Computed values

compound & space group & case & method & remark & result \\
\hline
Co2RuPd2Si5 & P4mm & - & PBEsol & - & V/N 12.2 Å^3/atom \\
Re3Mn3In2C2 & P4mm & biaxial ε∥ = -0.5%, (110) plane & PBEsol & not the ground state & DOS near EF (about ±0.2 eV) 0.957 states/eV per atom; near-EF spin polarization 2.84 %; largest local spin magnetic moment μ_spin 1.979 μB; energy difference ΔE with respect to the unstrained lattice 0.550 meV atom⁻¹; avg. in-plane stress (+ = tension) -1.311 GPa \\